Calculated properties

Al3InS6 in R3 / revPBE (remark: doubtful: it includes the strain energy of another functional's geometry) / energy of mixing ΔE_mix (reference states: Al2S3 and In2S3, both in space group R-3c) 20.19 meV atom⁻¹